Computed values

1. α-cristobalite SiO2(101) surface with 4.9 single silanol groups/nm², reaction O-SiH(NMe2)2* + OH → O-SiH(NMe2)(OH)* + NMe2 (ligand's substitution by a radical; following O-H* + SiH(NMe2)3 → O-SiH(NMe2)2* + HNMe2; the grafted Si is bonded to one O of the surface), 1.63 nm² cell: rev-vdW-DF2//r2SCAN+rVV10 (remark: not checked against measurements; an electron probably moves, or a bond changes, on adsorption; the surface has already gained unpaired spins) pre-reaction adsorption energy (negative = energetically favorable) -2.01 eV
2. [Bi(C2H4NO2)2(H2O)4]+ in aqueous media, square antiprismatic, singlet, ligand bound by 2 amine N and 2 carboxyl O; ligand, in any protonation state: glycinate: ωB97M-V/SMD//B3LYP-D4 with 12 explicit outer waters total outer-water charge (IAO) 0.17 e
3. C-type scandium oxide, Nb_{Sc} center, on the 8a site with 6 O neighbours at a mean 2.12 Å: DD-RSH-CAM q_max (stable charge states) 2 e, minimum stable charge state -2 e
4. reaction H2* → 2 H* on Si-terminated tetragonal WSi2(112) precovered with 14.5 Si per nm², 1.24 nm² cell: r2SCAN+rVV10//rev-vdW-DF2 (remark: not checked against measurements; the surface itself rearranges; the layer rearranges into a lower form than its reference; an adsorbed state may be short-lived; the search may have missed a lower arrangement of the layer) energy of reaction with all species adsorbed separately -1.30 eV
5. wurtzite GaN [P63mc], F on N's site next to Mg on Ga's site, charge 0, spin 1/2, about C1 symmetry, nucleus: Ga with 3 N at 1.95 to 1.96 Å, with the most spin: HSE06 (remark: this charge is never the stable one) ⁶⁹Ga nuclear quadrupole coupling eQV_zz/h 24.0 MHz, EFG asymmetry parameter η 0.09, spin-up minus spin-down electron count in the atom's Voronoi cell 0.396 electrons, spin-up minus spin-down s occupation in the atom's PAW sphere 0.106 electrons, p-orbital spin population in the atom's PAW sphere 0.145 electrons, atomic d spin population ρd (PAW sphere) 0.004 electrons
6. polar o-HfO2 co-doped on the cation sublattice with Mg (3.12%) and W (3.12%), stress-free, one quasi-random Hf30MgWO64 cell, lowest unconstrained path found for polarization reversal in 32 formula units: r²SCAN (remark: not checked against measurements) polarization reversal barrier 61.2 meV per formula unit
7. monoclinic ZrO2 [P21/c], F on O's site next to interstitial F, charge +1, spin 1/2, on the O site with 3 Zr at a mean 2.09 Å, about C1 symmetry, nucleus: Zr with 7 O at 2.05 to 2.27 Å, 3.53 Å from the atom with the most spin: DD-PBE0 on HSE06 geometries (remark: the isotropic part lacks core polarization) b(⁹¹Zr) (axial hf coupling, A∥ = a + 2b) -0.11 MHz
8. gaseous InMe(NH2)2, name: diamido(methyl)indium: binary-encounter-Bethe (BEB) theory on G0W0 levels//ωB97X-D3(BJ) (remark: not checked against measurements) electron-impact TICS at 70 eV 13.7 Å², electron-impact TICS at 100 eV 13.4 Å², electron-impact TICS at 200 eV 10.9 Å², electron-impact TICS at 500 eV 6.61 Å², electron-impact TICS at 1000 eV 4.07 Å²
9. ferroelectric orthorhombic hafnium oxide, Zr_{Hf}-N_{O} complex, charge +1, at a 3-fold site of O, C1 symmetry, local vibrational mode: the only one: r²SCAN (remark: the structure may be metastable in r2SCAN; may lie within the host's longitudinal optical band) fraction of the mode's kinetic energy localized on the defect's N atom 0.39, fraction of the mode's kinetic energy on one O atom 1.54 Å from the defect N atom 0.32
10. TaN [P-6m2], Cl trapped at a vacancy of Ta, Cl next to 6 N and 7 Ta, including the vacancy's formation, Cl taken from Cl2 gas, removed Ta referred to the pure element: r²SCAN (remark: not checked against measurements) dissolution energy neglecting zero-point vibrations 7.09 eV, heat of solution with zero-point correction 7.13 eV
11. isolated Ni adatom at the A-type step (square microfacet) of Rh(111): RPBE energy at the lower step edge relative to the terrace -0.833 eV
12. bilayer MgCl2 at 0° twist with the stacking sequence AbC AbC, sites lettered from the bottom, anions in capitals: r2SCAN+rVV10 perpendicular distance between facing atomic planes of neighbouring layers 3.123 angstrom, ω_shear (rigid layers) 19.8 cm-1, rigid-layer LBM frequency 41.7 cm-1
13. beta-Ga2O3 [C2/m], S on O's site next to Zn on Ga's site, charge 0, spin 1/2, on the Ga site with 4 O at a mean 1.84 Å and the O site with 3 Ga at a mean 1.91 Å, about Cs symmetry, nucleus: S with 1 Zn at 2.31 Å and 2 Ga at 2.31 to 2.32 Å, part of the defect and with the most spin: r2SCAN on HSE06 geometries (remark: this charge is never the stable one; the isotropic part lacks core polarization) isotropic ³³S hyperfine constant 47.6 MHz, anisotropic ³³S hyperfine parameter b (A∥ = a + 2b) 67.1 MHz
14. otherwise H-covered Si(110), band of the Si-H stretch of SiH bonded to three Si (2 modes per cell) beside the reacting site before the step Ga(CH3)3(g) → Ga(CH3)2* + CH3* (at two bonded surface atoms (bare Si and bare Si)), 1.3 nm² cell: PBEsol d_avg of the bonds involved in the stretching mode 1.508 angstrom
15. an N dangling bond (backed by two Al and one Ga) with Se in place of the N near the interface of SiO2 on the polar faces of Al0.25Ga0.75N, 1.0 Å into the Al0.25Ga0.75N from interface 2, the N face, (000-1), of Al0.25Ga0.75N against SiO2: HISS (remark: one site in one model; a metastable level in HSE06; the same calculation in HSE06 missed its lab check) E(+1/0) − EV, with EV of Al0.25Ga0.75N 0.59 eV
16. tetragonal barium titanate, Zn_{Ti} center: HSE06 (remark: the perfect host is probably unstable at 0 K; this charge state isn't settled) nearest-neighbour Zn–O distance, charge state 0 2.04 angstrom, Zn off-site displacement, q = 0 0.33 angstrom
17. SiClF3 adsorbed on Co/Si-terminated CoSi2(110): detailed balance with unit sticking on r2SCAN+rVV10//rev-vdW-DF2 (remark: the same calculation in rev-vdW-DF2 missed its lab check on binding energies) lg(k_des/s⁻¹) at T = 200 °C 12.2, lg(k_des/s⁻¹) at T = 300 °C 12.7, lg(k_des/s⁻¹) at T = 400 °C 13.0
18. first-order saddle point in the aqueous H3O⁺ acid hydrolysis of the Ge-Si bond of the GeH2(OH)-SiH3 cluster modelling SiGe, 3 further explicit waters, etchant at 1 mol/L, direct path with no adduct; at this point: Ge-O forms, Ge-Si breaks and 4 H transfers: B3LYP-D4/C-PCM Ge–Si_LG distance (LG: leaving group) 3.017 angstrom, magnitude of the unstable-mode frequency 1152 cm-1, incipient Ge–O bond length 1.997 angstrom, angle of the bond being formed to the leaving-group bond 174 degrees
19. an N vacancy with added O near the interface of Si3N4 on Si(001), 2.1 Å into the amorphous Si3N4 from interface 1: HISS (remark: one site in one model; one charge is only metastable; includes a wider rearrangement of the stack; the defect moves or rebonds away from this site; the same calculation in HSE06 missed its lab check) 0/-1 trap level above the silicon valence band edge -0.34 eV
20. O vacancy in the near-interface region of the SiO2/4H-SiC stack with polar interfaces, model 3, 0.7 Å into the amorphous SiO2 from interface 1, the Si face, (0001), of 4H-SiC against SiO2, total charge 0, reaction: among the atoms of Si-Si + H2, a step that breaks H-H and forms Si-H and Si-H: r2SCAN+rVV10 + transition-state theory with a kT/h prefactor (remark: one path at one site in one model; a more direct path may be much lower; not checked against measurements) log10 of the ZPE-corrected forward rate constant in s⁻¹ at 125 °C -3.4, log10 of the ZPE-corrected forward rate constant in s⁻¹ at 400 °C 3.5, log10 kr (s⁻¹, ZPE-corrected, T = 125 °C) -25.9, log10 kr (s⁻¹, ZPE-corrected, T = 400 °C) -9.8
21. bare Ta(110) surface, ordered monolayer of the thiol C11H25NS (R-SH → RS* + ½ H2, R = 11-aminoundecyl), 5.21 molecules per nm², 2 per cell: rev-vdW-DF2 (remark: this kind of calculation missed its lab check) monolayer thickness (top atom of the uncoated surface to top atom of the molecules, excluding H) 15.4 angstrom
22. amorphous In-Ga oxide (In:Ga = 3:1), O atom (neighbours Ga at 1.86 Å (which has 4 O), In at 2.07 Å (6 O), In at 2.09 Å (6 O); 2.92 Å from the defect) at an O vacancy (charge +2; the missing O was bonded to 4 In; nearest metals In at 2.5 Å, In at 2.6 Å, In at 2.7 Å, In at 2.8 Å and Ga at 2.9 Å): r2SCAN ΔSCF (remark: not checked against measurements; a learned potential made the glass; without the cell's charged background, about 0.2 eV higher per unit of positive charge) O 1s core-level binding energy shift relative to the O average in the defect-free film -0.09 eV
23. fivefold site on the (01-12) surface of GaF3, reaction Ga* + 3 F* + 2 THF(g) → Ga vacancy + GaF3(THF)2(g) at a top Ga atom (originally bonded to 5 F), 2.01 nm² cell: RPBE//r2SCAN+rVV10 (remark: not checked against measurements) overall reaction energy per atom removed 1.17 eV
24. chlorinated α-Al2O3(0001), with 5.1 terminal Cl and 5.1 bridging OH per nm², surface Cl atom (bonded to Al, and to Zr of the adsorbate; 0.1 Å below the adsorbate-free surface's top heavy atom) beside the adsorbed product of the step O-H* + Zr(NMe2)4 → O-Zr(NMe2)3* + HNMe2, coverage 0.73 per nm²: HSE06 ΔSCF on r2SCAN+rVV10 geometries (remark: its lab check passed, but had no case like this; the product may have lower forms) binding energy Eb of the chlorine 2p3/2 level with respect to the vacuum level of the surface without adsorbates (calibrated to one measured line) 206.87 eV